Simulation summary

With HSE06 on r²SCAN geometries, we obtain for an O atom (bonded to 2 In, 1 Ga and 1 Zn at 1.89 to 2.28 Å) in amorphous InGaZnO4 generated with a cooling rate of 270 K/ps (no defects, quench #5) (remark: such values missed their lab check; a learned potential made the glass) a nuclear quadrupole coupling constant C_Q of ¹⁷O of -1.60 MHz.